With MS1, we obtain for CsYIn2Br3Cl3 (space group P1) (remark: doubtful) a hole effective mass (harmonic mean over directions) of 1.895 m_0.
With PBEsol, we obtain for K2AcSbSe4 (space group P2/m) a hole effective mass (harmonic mean over directions) of 0.839 m_0, a modulus of rigidity (Hill average) of 19.17 GPa, a Hill Young's modulus EH of 48.41 GPa, a Poisson's ratio (Voigt–Reuss–Hill average) of 0.263 and a polycrystalline P-wave velocity of 3.468 km/s.
Calculations on Na3LiCl2I2 (space group C2) with PBEsol (remark: doubtful) yield a hole effective mass (harmonic mean over directions) of 5.049 m_0.
Calculations on Zn3CdO2SeS (space group P1) with mTASK yield a hole effective mass (harmonic mean over directions) of 0.602 m_0.
Calculations on YSeF (space group P63mc) with r²SCAN yield a hole effective mass (harmonic mean over directions) of 1.620 m_0.
Calculations on HfGe4SiN8 (space group R3m) with r²SCAN yield a hole effective mass (harmonic mean over directions) of 0.637 m_0.
With MGGAC, we obtain for Mg2Pb2SSe3 (space group P3m1, no. 156) a hole effective mass (harmonic mean over directions) of 0.629 m_0.
With PBEsol, we obtain for MgBiSe2Br (space group C2/m, no. 12) (remark: doubtful) a hole effective mass (harmonic mean over directions) of 0.941 m_0.
Calculations on gold indium gallium sulfide (Au2InGaS4) (space group I-4, no. 82) with HLE17 yield a hole effective mass (harmonic mean over directions) of 0.325 m_0.
Calculations on indium gallium aluminum telluride (In2GaAlTe4) (space group C2, no. 5) with r²SCAN yield a hole effective mass (harmonic mean over directions) of 0.654 m_0.
Calculations on Rb2BiOF5 (space group I4mm, no. 107) with PBEsol (remark: doubtful: two programs disagree under PBEsol) yield a hole effective mass (harmonic mean over directions) of 4.356 m_0.
Calculations on beryllium magnesium zinc sulfide (BeMgZn2S4) (space group P-42m, no. 111) with PBEsol yield a hole effective mass (harmonic mean over directions) of 0.524 m_0, a modulus of rigidity (Hill average) of 33.10 GPa, a Hill Young's modulus EH of 86.84 GPa, a maximum zone-centre vibrational frequency of the computational cell of 499.3 cm^-1, an energy of mixing ΔE_mix (reference states: BeZn3S4 and BeMg3S4, both in space group P-43m) of 8.382 meV per atom and a Poisson's ratio (Voigt–Reuss–Hill average) of 0.312.
With N12, we obtain for SrCaSc2N2O2 (space group Pm, no. 6) (remark: doubtful) a hole effective mass (harmonic mean over directions) of 1.529 m_0.
Calculations on strontium sulfide (SrS3) (space group P-42_1m, no. 113) with TASK yield a hole effective mass (harmonic mean over directions) of 1.662 m_0.
Calculations on yttrium scandium aluminum nitride (Y2ScAlN4) (space group Pmmm, no. 47) with WC yield a hole effective mass (harmonic mean over directions) of 0.312 m_0.
With LDA, we obtain for MgCd2HgTe4 (space group Amm2) a hole effective mass (harmonic mean over directions) of 0.103 m_0.